Simulation summary

crystal  symmetry  theory  result
K2SrAsS4  P1  r2SCAN+rVV10  electron density of states mass 3.6 m_e; effective density of conduction states at 300 K 1.7e+20 per cm³; distance to the next conduction band 0.73 eV; hole mass 3.7 m_e; hole density of states mass 4.8 m_e; effective density of valence states at 300 K 2.6e+20 per cm³
C11H12N2O3S  P-1  r2SCAN+rVV10  electron density of states mass 13 m_e; effective density of conduction states at 300 K 1.2e+21 per cm³; distance to the next conduction band 0.00 eV; hole mass 13 m_e; hole density of states mass 15 m_e; effective density of valence states at 300 K 1.4e+21 per cm³
trigonal NaCuGaF₆  #163  DFT (r2SCAN)  electron density of states mass 15 m_e; effective density of conduction states at 300 K 1.5e+21 per cm³; distance to the next conduction band of its spin 0.00 eV; distance to the conduction bottom of the other spin 2.90 eV; hole mass 38 m_e; hole density of states mass 19 m_e
monoclinic KTlS  #11  r2SCAN+rVV10  electron density of states mass 1.0 m_e; effective density of conduction states at 300 K 2.5e+19 per cm³; distance to the next conduction band 0.89 eV; hole mass 1.0 m_e; hole density of states mass 1.8 m_e; effective density of valence states at 300 K 6.3e+19 per cm³
monoclinic Ga(NH₃)₃F₃  #14  r2SCAN+rVV10  electron density of states mass 0.49 m_e; effective density of conduction states at 300 K 8.7e+18 per cm³; distance to the next conduction band 2.10 eV; hole mass 20 m_e; hole density of states mass 18 m_e; effective density of valence states at 300 K 1.9e+21 per cm³
Rb3LaCl6  R-3  r2SCAN+rVV10  electron density of states mass 35 m_e; effective density of conduction states at 300 K 5.3e+21 per cm³; distance to the next conduction band 0.07 eV; hole mass 14 m_e; hole density of states mass 17 m_e; effective density of valence states at 300 K 1.7e+21 per cm³
triclinic C₁₈H₁₄F₄I₂N₂S₂  #2  r2SCAN+rVV10  electron density of states mass 7.1 m_e; effective density of conduction states at 300 K 4.7e+20 per cm³; distance to the next conduction band 0.07 eV; hole mass 5.7 m_e; hole density of states mass 7.9 m_e; effective density of valence states at 300 K 5.6e+20 per cm³
YTaON2  P1  DFT (r2SCAN)  electron density of states mass 0.60 m_e; effective density of conduction states at 300 K 1.2e+19 per cm³; distance to the next conduction band 0.12 eV; hole mass 4.3 m_e; hole density of states mass 6.0 m_e; effective density of valence states at 300 K 3.7e+20 per cm³
clinopyroxene ZnSiO3  C2/c  DFT (r2SCAN)  electron density of states mass 0.43 m_e; effective density of conduction states at 300 K 7e+18 per cm³; distance to the next conduction band 2.71 eV; hole mass 4.2 m_e; hole density of states mass 4.5 m_e; effective density of valence states at 300 K 2.4e+20 per cm³
monoclinic AgFeF₅  #15  r2SCAN+U  electron density of states mass 3.3 m_e; effective density of conduction states at 300 K 1.5e+20 per cm³; distance to the next conduction band of its spin 0.00 eV; distance to the conduction bottom of the other spin 1.90 eV; hole mass 2.8 m_e; hole density of states mass 2.0 m_e
Na2BaOS  Cmcm  DFT (r2SCAN)  electron density of states mass 0.44 m_e; effective density of conduction states at 300 K 7.4e+18 per cm³; distance to the next conduction band 0.58 eV; hole mass 1.2 m_e; hole density of states mass 4.3 m_e; effective density of valence states at 300 K 2.2e+20 per cm³
tetragonal CsMnBi  #129  r2SCAN+rVV10  electron density of states mass 0.53 m_e; effective density of conduction states at 300 K 9.8e+18 per cm³; distance to the next conduction band of its spin 0.00 eV; hole mass 0.74 m_e; hole density of states mass 2.2 m_e; effective density of valence states at 300 K 7.9e+19 per cm³
rhombohedral Sr₃PrRhO₆  #167  DFT (r2SCAN)  electron density of states mass 11 m_e; effective density of conduction states at 300 K 9.2e+20 per cm³; distance to the next conduction band 0.00 eV; hole mass 3.9 m_e; hole density of states mass 7.4 m_e; effective density of valence states at 300 K 5.1e+20 per cm³
monoclinic RbCuF₄  #14  DFT (r2SCAN)  electron density of states mass 7.1 m_e; effective density of conduction states at 300 K 4.7e+20 per cm³; distance to the next conduction band 0.00 eV; hole mass 3.6 m_e; hole density of states mass 7.2 m_e; effective density of valence states at 300 K 4.8e+20 per cm³
monoclinic K₃Ho₂YO₆  #12  DFT (r2SCAN)  electron density of states mass 1.5 m_e; effective density of conduction states at 300 K 4.6e+19 per cm³; distance to the next conduction band 0.75 eV; hole mass 2.2 m_e; hole density of states mass 4.3 m_e; effective density of valence states at 300 K 2.3e+20 per cm³
orthorhombic GdTaO₄  #36  DFT (r2SCAN)  electron density of states mass 4.2 m_e; effective density of conduction states at 300 K 2.2e+20 per cm³; distance to the next conduction band of its spin 0.05 eV; hole mass 2.9 m_e; hole density of states mass 7.7 m_e; effective density of valence states at 300 K 5.3e+20 per cm³